Computed values

CuGaSSe, free-standing 2D crystal | PET-OMat-S (machine-learned potential) | lowest zone-center optical phonon frequency (negative if imaginary) -41.96 cm-1
GeSSe (P3m1, trigonal) | LDA | lowest zone-center optical phonon frequency (negative if imaginary) 141.2 cm-1
InAlAsP (Pm) | PBE | lowest zone-center optical phonon frequency (negative if imaginary) 55.87 cm-1
SrAuAs (strontium gold arsenide) (P6$_{3}$/mmc, hexagonal), +3% (10$\bar{1}$0) biaxial strain, out-of-plane dimension fixed | vdW-DF-C09 | lowest zone-center optical phonon frequency (negative if imaginary) 42.13 cm-1
H$_{2}$NiO$_{2}$ (P$\bar{3}$m1, trigonal), (0001) in-plane biaxial strain of +1.5% | r2SCAN+rVV10 | lowest zone-center optical phonon frequency (negative if imaginary) 324.8 cm-1
PtCoSi$_{2}$ (platinum cobalt silicide) (Pmc2$_{1}$, orthorhombic) | PBE | lowest zone-center optical phonon frequency (negative if imaginary) 86.42 cm-1
TiYAl2O6 (P4/mmm) | SevenNet-l3i5 (machine-learned potential) | lowest zone-center optical phonon frequency (negative if imaginary) -322.8 cm-1
antifluorite rubidium sulphide (Fm$\bar{3}$m, cubic) | PBE | lowest zone-center optical phonon frequency (negative if imaginary) 80.14 cm-1
intermetallic Cu$_{2}$PtNi (P3m1, trigonal) | SevenNet-0 (machine-learned potential) | lowest zone-center optical phonon frequency (negative if imaginary) 58.00 cm-1
silicon dioxide (P6$_{5}$22, hexagonal), ε_[0001] = +1.5%, uniaxial | PBEsol | lowest zone-center optical phonon frequency (negative if imaginary) -39.95 cm-1 | ⟨ε$_{∞}$⟩ 2.006 | orientationally averaged refractive index in the long-wavelength limit 1.416 | extraordinary minus ordinary refractive index 0.011 [measured: unstrained SiO2 (amorphous): electronic permittivity = 2.1, refractive index = 1.46 (infrared); unstrained SiO2 (quartz, P3121): size of the birefringence = 0.009 (approximate value)]
intermetallic AgRu$_{3}$ (Pm$\bar{3}$m, cubic), keeping the Ru$_{3}$Rh lattice | PBE+D3(BJ) | lowest zone-center optical phonon frequency (negative if imaginary) 136.7 cm-1
PtS2 (P-3m1) | PBE+D3(BJ) | lowest zone-center optical phonon frequency (negative if imaginary) 293.7 cm-1
Hg2SSe (P-4m2), +1% biaxial strain in the (001) plane | Stillinger-Weber (force field) | lowest zone-center optical phonon frequency (negative if imaginary) 69.78 cm-1
L11 CuNi | PBE | lowest zone-center optical phonon frequency (negative if imaginary) 125.4 cm-1
In2GaP3 (I-4m2), -1% biaxial strain in the (001) plane | r2SCAN | lowest zone-center optical phonon frequency (negative if imaginary) 66.84 cm-1
CuRu2P2I2 (F-43m) | MACE-MPA-0 (machine-learned potential) | lowest zone-center optical phonon frequency (negative if imaginary) 46.22 cm-1
WTiMo2S8 (P-6m2) | GFN1-xTB (tight binding) (remark: doubtful: it relaxed to a cell whose proportions differ from the given one's by over 8%) | lowest zone-center optical phonon frequency (negative if imaginary) 12.79 cm-1
Ga3AlN4 (P3m1) | PET-OMAD-S (machine-learned potential) | lowest zone-center optical phonon frequency (negative if imaginary) 102.8 cm-1
Ba$_{2}$GaO$_{6}$Sb (P4/mmm, tetragonal), keeping the Ba$_{2}$InSbO$_{6}$ lattice | SevenNet-l3i5 (machine-learned potential) | lowest zone-center optical phonon frequency (negative if imaginary) -83.52 cm-1
Ni3Al7 (Im-3m) | EAM (force field) | lowest zone-center optical phonon frequency (negative if imaginary) -64.73 cm-1
Ga$_{2}$AlSb$_{3}$ (gallium aluminum antimonide) (P3m1, trigonal) | PET-MAD-S 1.6 (machine-learned potential) | lowest zone-center optical phonon frequency (negative if imaginary) 30.00 cm-1
Ca$_{3}$GeS (Pnma, orthorhombic) | MACE-MPA-0 (machine-learned potential) | lowest zone-center optical phonon frequency (negative if imaginary) 52.00 cm-1
CN$_{2}$Zr$_{3}$ (P$\bar{3}$m1, trigonal) | MACE-MPA-0 (machine-learned potential) | lowest zone-center optical phonon frequency (negative if imaginary) 89.15 cm-1
intermetallic PtNi$_{2}$ (I4/mmm, tetragonal), keeping the FeNi$_{2}$ lattice | SevenNet-l3i5 (machine-learned potential) | lowest zone-center optical phonon frequency (negative if imaginary) 127.5 cm-1
intermetallic AgAu$_{2}$ (Immm, orthorhombic), (001) in-plane biaxial strain of -1.5% | EAM (force field) | lowest zone-center optical phonon frequency (negative if imaginary) 73.88 cm-1
potassium trifluorostannate(II) (Pm$\bar{3}$m, cubic) | PET-OMat-S (machine-learned potential) | lowest zone-center optical phonon frequency (negative if imaginary) -151.3 cm-1
ordered Ge$_{0.75}$Si$_{0.25}$ (C2/m, monoclinic), -3% (001) biaxial strain, out-of-plane dimension fixed | Tersoff (force field) | lowest zone-center optical phonon frequency (negative if imaginary) 112.5 cm-1
lanthanum oxychloride (P4/nmm, tetragonal), keeping the YOCl lattice | PET-OMat-S+D3(BJ) (machine-learned potential) | lowest zone-center optical phonon frequency (negative if imaginary) 130.7 cm-1
BeCd$_{2}$HgSe$_{4}$ (beryllium cadmium mercury selenide) (Pmm2, orthorhombic) | MACE-MPA-0+D3(BJ) (machine-learned potential) | lowest zone-center optical phonon frequency (negative if imaginary) 17.74 cm-1
ordered GaAl$_{0.5}$In$_{0.5}$S$_{3}$ (Cm, monoclinic) | SevenNet-l3i5 (machine-learned potential) | lowest zone-center optical phonon frequency (negative if imaginary) 49.25 cm-1
gallium(II) selenide, free-standing 2D crystal, in-plane ε$_{xx}$ = ε$_{yy}$ = +0.8% | PBE | lowest zone-center optical phonon frequency (negative if imaginary) 57.40 cm-1
Sn$_{3}$PbO$_{4}$ (tin lead oxide), free-standing 2D crystal, in-plane uniaxial ε = -1.6%, ⊥ shortest lattice translation | PBEsol | lowest zone-center optical phonon frequency (negative if imaginary) 47.35 cm-1